When Cr2Hg2C in P-3m1 is calculated with DFT-r2SCAN, the shear modulus is 42 GPa and the Young's modulus is 111 GPa.